First-principles data

ion-pair production in the gas phase (e + InCl2(OH) → InCl2⁺ + OH⁻ + e) by B2GP-PLYP-D3(BJ)//ωB97X-D3(BJ) (remark: not checked against measurements) -> thermochemical onset at 0 K 9.83 eV
am-SiO2 with a surface OH concentration of 4.1 per nm², B atom (bonded to 3 Cl, and to O of the surface) of intact adsorbed BCl3, areal coverage of 0.69 per square nanometer by HSE06 ΔSCF on r²SCAN+rVV10 geometries (remark: not checked against measurements; one small patch, and a learned potential made the glass; the surface is metastable, as it has a lower form) -> boron 1s core-electron binding energy shift (ΔCEBE) from B bonded to 3 Cl in gaseous BCl3 -0.94 eV
IrSnZr (P-62c), r2SCAN-optimized geometry by r²SCAN+SOC + Boltzmann transport with a constant relaxation time (remark: the same calculation in r2SCAN missed its lab check on Hall coefficients for a constant mean free path; so anisotropic that a polycrystal's value can lie far from the mean) -> ordinary low-field Hall coefficient R_H for B ∥ a at 295 K (negative for electrons) -2.01 ×10⁻¹⁰ m³/C, ordinary weak-field Hall coefficient at 295 K with the field along the c axis (negative for electron-like carriers) 1.50 ×10⁻¹⁰ m³/C, orientation-averaged normal Hall coefficient at 295 K (low field, negative for n-type conduction) -0.840 ×10⁻¹⁰ m³/C
β-Si3N4(0001) with NH2 and NH coverages of 6.0 and 6.0 nm⁻², cell's unreacted N-H bonds (22, held in place) around the step N-H* + SiMe2(NMe2)2 → N-SiMe(NMe2)2* + CH4, supercell cross-section 1.5 nm² by PBEsol Born charges (remark: not checked against measurements; the product may have lower forms; rough, from few k-points) -> total IR int. of their str. modes (after step, out-of-plane E-field) 208 km/mol
the aqueous reaction Si(CH3)3(OSiH3) + HCl → SiCl(CH3)3 + SiH3(OH), undissociated molecules at 1 mol/L in pure water, no explicit solvent by PBE0-D3(BJ)/SMD//B3LYP-D4 (remark: checked against only a few measurements) -> Gibbs free energy of reaction at 25 °C -11.5 kJ/mol
gaseous BeBr2, name: beryllium dibromide by binary-encounter-Bethe (BEB) theory on Hartree-Fock orbitals with an ωB97M-V threshold (remark: not checked against measurements) -> electron-impact TICS at 100 eV 8.84 Å², electron-impact TICS at 200 eV 6.57 Å², electron-impact TICS at 500 eV 3.66 Å², electron-impact TICS at 1000 eV 2.17 Å²
InGaZnO4 in the amorphous state, In atom (bonded to 5 O; 1.82 Å from the defect) at an O vacancy (charge 0; the missing O was bonded to 3 In; nearest metals In at 1.7 Å, In at 1.8 Å, In at 2.1 Å, Zn at 3.1 Å and In at 3.2 Å) by r2SCAN (remark: not checked against measurements; a learned potential made the glass; with the core hole its sign may differ) -> initial-state In 1s core-level binding energy shift relative to the In average in the defect-free film 0.58 eV, change in the atom's initial-state In 1s binding energy on introducing the defect 0.33 eV
amorphous phase of In-Ga-Zn-O with 2:1:2 cation stoichiometry, In atom (with a share of the trapped electrons; neighbours O at 2.10, 2.14 and 2.14 Å; nearest metal Zn at 2.54 Å; 4.03 Å from the defect) at interstitial H (charge -1; as a hydroxyl; nearest metals Zn at 2.4 Å, In at 2.5 Å, Zn at 2.7 Å, Zn at 2.7 Å and In at 2.9 Å) by r2SCAN (remark: a learned potential made the glass; metals trap two of the electrons, and in HSE06 such forms are almost never as stable as charge +1; includes a lasting rearrangement of the glass) -> increase in s-electron count within the atomic sphere relative to the same atom without the defect 0.13
gas-phase reaction Hf(vinyl)(NMe2)3 → Hf(NMe2)3 + vinyl by a collision-limit estimate on PBE0-D3(BJ) (remark: not checked against measurements) -> upper bound on log10(k∞/s⁻¹) at 200 °C -20.8, upper bound on log10(k∞/s⁻¹) at 300 °C -13.9, upper bound on log10(k∞/s⁻¹) at 400 °C -9.0
ytterbium-doped HfO2 in the polar Pca2_1 phase, Yb on 6.25% of cation sites with compensating V_O on 1.56% of O sites, no applied stress, random alloy modelled by one Hf30Yb2O63 SQS, single-domain, axis convention: 1 the longest axis, 3 parallel to P on the fluorite-referenced branch by LDA (remark: not checked against measurements) -> elastic modulus C11 411 GPa, elastic modulus C22 402 GPa, elastic modulus C33 395 GPa, elastic modulus C23 138 GPa, elastic modulus C13 135 GPa, elastic modulus C12 169 GPa
reaction MoCl* + H* → Mo* + HCl* on Mo/N-terminated β-Mo2N(001) by harmonic transition-state theory on RPBE//rev-vdW-DF2 -> log10 of the forward rate coefficient in s⁻¹ per surface site at 200 °C, for unit coverages of the reactants -18.8, log10 of the forward rate coefficient in s⁻¹ per surface site at 300 °C, for unit coverages of the reactants -13.3, log10 of the forward rate coefficient in s⁻¹ per surface site at 400 °C, for unit coverages of the reactants -9.4, log10 of the backward rate constant in site⁻¹ s⁻¹ at 300 °C and unit coverages 8.3
reaction Cu(Me-amd)* → Cu* + Me-amd* on Al-terminated θ-CuAl2(001), Me-amd: N,N'-dimethylacetamidinate by optB88-vdW//rev-vdW-DF2 (remark: this method puts whole depositions too far uphill; the surface itself rearranges) -> ΔE_r (each adsorbed species calculated separately) -0.37 eV
wurtzite GaN doped with 25% La on the cation sites, no applied stress, one SQS realization with cell contents Ga36La12N48, uniformly poled (one domain) by r²SCAN+rVV10 (remark: this method missed its lab check) -> piezoelectric coefficient d33 7.9 pm/V, piezoelectric coefficient d31 -4.6 pm/V, piezoelectric coefficient d15 -10.8 pm/V, effective piezoelectric coefficient d33,f of a clamped film along c 4.17 pm/V
BaTiO3 crystallized as a defect pyrochlore, fully relaxed by PBEsol (remark: not checked against measurements; the defect-pyrochlore cell is probably only metastable; the defect-pyrochlore cell's phonons weren't tested) -> energy with the perovskite phase taken as zero 1739.5 meV per formula unit
Ru at the Σ11 (113)[1-10] symmetric tilt grain boundary in fcc Ir, substituting for Ir, 8.16 solute atoms per nm² by PBEsol+SOC + Landauer transport (remark: the same calculation in r2SCAN missed its lab check on pure metals' clean boundaries; the solute hardly binds there; the solute's site lies off the boundary plane; may not be converged) -> RA_doped − RA_clean 0.055 fΩ m², AR 0.383 fΩ m², average electron reflection coefficient 42.6 %, Landauer G/A 1.113 ×10¹⁵ S/m²
gas-phase reaction AsBr2 → AsBr + Br by a collision-limit estimate on ωB97M(2)//PBE0-D3(BJ) (remark: not checked against measurements) -> upper bound on log10(k∞/s⁻¹) at 200 °C -12.1, upper bound on log10(k∞/s⁻¹) at 300 °C -7.3, upper bound on log10(k∞/s⁻¹) at 400 °C -3.9